Computed values

beta-trigermanium tetranitride (space group P6_3/m), (0001) surface, 7.7 Å thick film by PBEsol -> electron affinity χ 5.1 eV
Hf2TiN3 (space group C2/m), neutral Hf-on-Ti antisite defect (HfTi), supercell of 36 atoms by r²SCAN -> average DOS within approximately ±0.4 eV of the Fermi level 0.340 states/eV per atom
ordered In0.5Ga0.5S0.5Se0.5 (space group Cm) by PBE+D3(BJ) -> directionally averaged hole effective mass (harmonic mean) 0.240 m_e
germanium disulphide-II, (110) surface, 13.8 Å thick film by PBEsol+D3(BJ) -> theoretical E_g 2.0 eV; vs experiment: bulk GeS2 (amorphous): optical gap = 3.07 eV